Calculated properties

formula; symmetry; functional; result
Au6ZnSn; C2/m; r2SCAN; "interband ε2 (3 eV) 8.8; interband ε2 (5 eV) 4.7"
Cr3Rh13; Amm2; r2SCAN; net moment 0.00 μB/atom
V2Cr3Ge; P6_3/mmc; r2SCAN; resistivity times mean free path along worst axis 24.7 ×10⁻¹⁶ Ω m²
BaP; C2/m; r²SCAN+rVV10; "bulk over shear modulus 2.20; longitudinal sound speed 3.74 km/s; transverse sound speed 1.99 km/s; mean sound speed 2.22 km/s; Debye temperature 212 K; minimum lattice thermal conductivity 0.44 W/(m K)"